DFT results

Formula & Space group & System & measured & Method & Remark & Formation energy per atom [eV/atom] \\
\hline
ZrHf$_2$S$_3$Se$_3$ & Cm, monoclinic & - & - & PBE+D3(BJ) & - & -1.52 \\
CaB$_6$ & Pm$\bar{3}$m, cubic & - & formation enthalpy = -28.6 kcal/mol (298 K) & PBE & - & -0.41 \\
L10 NiZn & P4/mmm & - & - & PBEsol & doubtful: it includes the strain energy of another functional's geometry & -0.26 \\
CuInO2 & R3m & - & - & r2SCAN & doubtful: it includes the strain energy of another functional's geometry & -1.02 \\
eta-Sn$_4$Au & Ccce, orthorhombic & - & Sn4Au (η, Aea2): formation enthalpy = -38.7 kJ/mol (273 K) & PBEsol & - & -0.13 \\
Zn$_5$Mg$_3$Cd$_2$Te$_{10}$ & Pm, monoclinic & - & - & LDA & doubtful: it includes the strain energy of another functional's geometry & -0.50 \\
AlGa$_3$In$_2$As$_6$ & Cm, monoclinic & - & - & r2SCAN & doubtful: it includes the strain energy of another functional's geometry & -0.45 \\
coesite (SiO$_2$) & - & - & formation enthalpy = -906.31 kJ/mol (coesite, 298 K) & rSCAN & doubtful: it includes the strain energy of another functional's geometry & -3.06 \\
AlBaSiH & P3m1, trigonal & - & - & MACE-MPA-0 (machine-learned potential) & - & -0.47 \\
PbSiS3 & R3c & - & - & PBEsol & - & -0.44 \\
PtIrGe$_2$ & Pmn2$_1$, orthorhombic & - & - & rev-vdW-DF2 & doubtful: it includes the strain energy of another functional's geometry & -0.34 \\
CuMgO2 & P21/m & - & - & r2SCAN & - & -1.80 \\
In2Al5AsSbP5 & Cm & - & - & PET-MAD-S 1.6 (machine-learned potential) & - & -0.53 \\
V$_2$Nb$_2$CN$_3$ & Cm, monoclinic & - & - & PBE & - & -0.87 \\
SiC & P$\bar{6}$m2, hexagonal & atomically thin sheet, 1 ML & - & SevenNet-0 (machine-learned potential) & doubtful: it includes the strain energy of another functional's geometry & 0.59 \\
In$_3$Al$_2$P$_3$Sb$_2$ & Cm, monoclinic & - & - & PBE & - & -0.25 \\